Q: What does PET-OMAD-S+D3(BJ) (machine-learned potential) give for a Ge-for-P substitution (GeP) (site 3 of 3) in In3Al2P3Sb2 (Cm) (1 in 9)?
A: The substitution energy is 1.2 eV.

Q: What does DFT-LDA give for a Cd-for-Ga substitution (CdGa) in InGaSn2 (P4/mmm) (1 in 8) (remark: doubtful: it includes the strain energy of another functional's geometry)?
A: The substitution energy is 0.5 eV.

Task: estimate the r2SCAN meta-GGA result for a Sb-for-Ge substitution (SbGe) in TiGeO4 (P21212) (1 in 8).
Answer: substitution energy 1.6 eV

Q: What does PET-OMAD-S (machine-learned potential) give for Cu substituting for Au (next to 10 Au and 2 Sn) in Au5Sn (R32) (1 in 20)?
A: The substitution energy is 0.1 eV.

Task: estimate the DFT (PBEsol) result for Au substituting for Mg (site 2 of 2) in Mg2Cd4SeTe5 (Pmm2) (1 in 4).
Answer: substitution energy 2.4 eV

Q: What does r2SCAN meta-GGA give for an Al-for-Si substitution (AlSi) (site 1 of 3) in Zr2Co3Si5 (C2/c) (1 in 20)?
A: The substitution energy is 0.5 eV.

Task: estimate the mBEEF result for Cl substituting for S in NaCNS (Pnma) (1 in 8) (remark: doubtful: it includes the strain energy of another functional's geometry).
Answer: substitution energy 1.3 eV

Task: estimate the HSE06 hybrid DFT result for an Ir-for-Ti substitution (IrTi) in Ti2Ag (I4/mmm) (1 in 18) (remark: doubtful: this method may have relaxed the cell to another structure than the given one).
Answer: substitution energy -0.3 eV